Computed values

Task: estimate the evGW0@PBEsol result for Rb2YBiTe4 (P2/m).
Answer: calculated minimum direct band gap 2.425 eV

Q: What does DFT (PBEsol) give for TaMo₃ (No. 129)?
A: The volume is 15.8 Å³/atom.

Task: estimate the hybrid DFT (HSE06) result for CaZnAsH (No. 166).
Answer: calculated VBM–CBM gap 1.48 eV

Task: estimate the rVV10 result for HfZrTiS₆ (No. 8).
Answer: volume 21.9 Å³/atom

Q: What does vdW-DF3-opt2 give for ZnBiP (No. 24)?
A: The electronic density of states near the Fermi level (within about 0.2 eV) is 0.042 states/eV per atom.

Q: What does PET-MAD-S 1.6 (machine-learned potential) give for ordered Ge₀.₅Sn₀.₅S₂ (No. 82) (remark: without LO-TO splitting)?
A: The top zone-centre optical mode is 386 1/cm.

Task: estimate the r2SCAN+D4 result for BaCa₂I₅Br (No. 8) (remark: doubtful: it includes the strain energy of another functional's geometry).
Answer: E_mix (ref. BaCa₂Br₆ and BaCa₂I₆, both P3̄1m) 1.419 meV atom⁻¹

Task: estimate the GFN1-xTB (tight binding) result for B₄P₂AsSb (No. 156).
Answer: volume 13.3 Å³/atom

Q: What does DFT (PBEsol) give for Rb5NaSOTe (P4mm)?
A: The calculated VBM–CBM gap is 1.14 eV.

Task: estimate the DFT (PBEsol) result for AgGeP (No. 160).
Answer: lowest zone-center optical phonon frequency (negative if imaginary) 65.94 1/cm

Task: estimate the SevenNet-0 (machine-learned potential) result for Ti₂Rh₂AsP (No. 115).
Answer: G_Hill 17.83 GPa, E_VRH 51.44 GPa, elastic tensor component C11 175.8 GPa, elastic tensor component C12 132.2 GPa, elastic tensor component C13 137.2 GPa and elastic tensor component C33 177.0 GPa

Task: estimate the DFT (PBEsol) result for ordered In₀.₂₅Ga₀.₇₅Sb (No. 25).
Answer: bulk modulus B 49 GPa

Task: estimate the hybrid DFT (HSE06) result for ScZrBi (No. 139).
Answer: enthalpy of formation -0.59 eV per atom

Q: What does DFT (LDA) give for Mg3Ni2Cu (Cmmm) (remark: doubtful: it includes the strain energy of another functional's geometry)?
A: The enthalpy of formation is -0.10 eV per atom.

Q: What does DFT (PBEsol) give for Na₃RbAg₂Bi₂ (No. 6) (remark: doubtful: the gap is so narrow that the bands may be inverted)?
A: The directional harmonic mean hole mass ⟨1/mh*⟩⁻¹ is 0.454 m0.

Task: estimate the DFT (PBEsol) result for BaGaPO (No. 156).
Answer: lowest zone-center optical phonon frequency (negative if imaginary) 87.42 1/cm, mean electronic dielectric constant ε∞ 7.836 and isotropically averaged refractive index n(λ → ∞) 2.799